Calculated properties

crystal	symmetry	case	method	result
rhombohedral BiSbTe₃	R3m	substitutional germanium impurity at the antimony site (Ge(Sb)), 1 out of 7	PBE+D3(BJ)	calculated gap between filled and empty levels 0.000 eV
hexagonal SnGe₃	P6̄m2	substitutional indium impurity at the tin site (In(Sn)), 12.5% In substitution	DFT (PBEsol)	calculated gap between filled and empty levels 0.000 eV
trigonal Bi₄Sb₂Te₅Se	P3m1	neutral antisite tellurium on the bismuth sublattice (Te(Bi)) (site 3 of 4), 36-atom host supercell	r2SCAN+rVV10	calculated gap between filled and empty levels 0.000 eV
monoclinic Zn₂Cd₂SiGeS₈	C2/m	-	DFT (PBE)	calculated gap between filled and empty levels 0.127 eV
WMoP2Cl2	P3m1	neutral P vacancy (next to 3 Mo), 24-atom cell	DFT (LDA)	calculated gap between filled and empty levels 0.000 eV
MoSeTe	Cm	As substituting for Te (site 4 of 4), 25% As	DFT (PBE)	calculated gap between filled and empty levels 0.000 eV
HfSe₂	-	substitutional phosphorus impurity at the selenium site (P(Se)) in a sheet, 7.14% P-doped, at an in-plane biaxial strain of -0.8%	DFT (PBE)	calculated gap between filled and empty levels 0.000 eV
BeBr2	Ibam	neutral Br vacancy, 30-atom cell	HSE06@PBE	calculated gap between filled and empty levels 2.521 eV; net spin moment of the cell 1 μB; largest spin moment on one atom 0.073 μB
InGaSb2	P3m1	-	PBE+D3	calculated gap between filled and empty levels 0.000 eV
monoclinic Ga₃As₂Sb	Cm	neutral antisite antimony on the gallium sublattice (Sb(Ga)) (next to 2 As and 2 Sb), 30-atom host supercell	DFT (PBE)	calculated gap between filled and empty levels 0.000 eV
monoclinic AlGaAsSb	Pm	substitutional germanium impurity at the gallium site (Ge(Ga)) (site 2 of 2), 12.5% Ge substitution	DFT (PBE)	calculated gap between filled and empty levels 0.000 eV
orthorhombic MgCaSi	Pnma	neutral antisite magnesium on the silicon sublattice (Mg(Si)), 24-atom host supercell	PBE+D3	calculated gap between filled and empty levels 0.000 eV